DFT results

PET-OMat-S (machine-learned potential) predicts that VNi2Zn (#123) (remark: without LO-TO splitting) has a highest phonon wavenumber at q = 0 (without LO–TO splitting) of 289 cm^-1.
DFT-PBEsol gives Ca3V2O8 (C2/m) a V/N of 12.8 A^3/atom.